Computed values

* α-cristobalite SiO₂(101) at a hydroxyl coverage of 4.9 nm⁻² (one OH per silanol Si), reaction O-Si(SiCl3)Cl2* + H2O → O-SiCl2(OH)* + SiHCl3 (co-reactant's ligand exchange; following O-H* + Si2Cl6 → O-Si(SiCl3)Cl2* + HCl; the grafted Si is bonded to one O of the surface; SiCl3 = trichlorosilyl), A_cell = 1.63 nm²: r²SCAN+rVV10 (remark: this method missed its lab check on barriers; a higher saddle may lie on the way; other bonds change too) E_a (from the adsorbed state) 1.81 eV, transition state energy E_TS referenced to the non-interacting reactants 1.13 eV, backward activation energy from the adsorbed product complex 2.52 eV
* Ge(100)(2×1) with two H atoms per dimer (one on each Ge), etch step (*Ge)2(*GeH)Ge• + Cl2(g) → (*Ge)2(*GeH)GeCl + Cl(g) (the dangling bond taking Cl from Cl2), A_cell = 1.28 nm²: r²SCAN+rVV10 (remark: this method missed its lab check on barriers; no saddle was found; semilocal DFT tends to lower or remove radicals' barriers; the barrier from the intact adsorbed state is unknown) energy barrier measured from the path's initial state 0.00 eV